First-principles data

## LiBGeO4 (I-4), +1.6% biaxial strain in the (001) plane
DFT-PBEsol results
lowest zone-center optical phonon frequency (negative if imaginary): 230.1 1/cm
mean κ_lat (T = 300 K): 16.44 W/m·K
300 K lattice thermal conductivity (LTC) transverse to the c axis: 17.36 W/m·K
lattice thermal conductivity in the c direction at room temperature: 14.61 W/m·K
isotropic average of the lattice thermal conductivity tensor at room temperature in the absence of isotopic disorder: 17.01 W/m·K